First-principles data

compound	space group	functional	refractive index at 589 nm including excitonic effects
In4ScY3O12	Pm, No. 6	HSE06+BSE	2.111